Computed values

According to DFT (r2SCAN), substitutional Zr on the Si site at a perfect screw dislocation in Si (space group Fd$\bar{3}$m, #227) (Burgers vector 1/2⟨110⟩, line along ⟨110⟩, core structure: glide set, reconstructed with a double period, one defect per 15.4 Å of line) (remark: this method missed its lab check) has a defect–dislocation binding energy at E$_F$ = E$_V$ + 0.21 eV, positive for attraction of 1.89 eV and a defect–dislocation binding energy at E$_F$ = E$_V$ + 0.57 eV, positive for attraction of 1.89 eV.

At the HSE06 on r2SCAN geometries level, substitutional Nb on the Si site at the C core of the basal 90° Shockley partial dislocation in SiC (space group P6$_3$mc, #186) (4H polytype, Burgers vector 1/3⟨1-100⟩, line along ⟨11-20⟩, glide plane (0001), core structure: glide set, with the double-period reconstruction, one defect per 12.3 Å of line) (remark: the same calculation in r2SCAN missed its lab check in Si) shows a defect–dislocation binding energy at E$_F$ = E$_V$ + 0.49 eV, positive for attraction of 0.94 eV and a defect–dislocation binding energy at E$_F$ = E$_V$ + 2.91 eV, positive for attraction of 2.91 eV.